gas-phase reaction (C5H5)Rh(CH2CHCHCH2) + CH3CH2OH → Rh(CH2CHCHCH2)(CH3CH2O) + cyclopentadiene by PW6B95-D3(BJ)//ωB97X-D3(BJ) (remark: the same calculation in ωB97M-V missed its lab check on transition metals' reaction enthalpies) → enthalpy change from reactants to products at 298 K 175.6 kJ/mol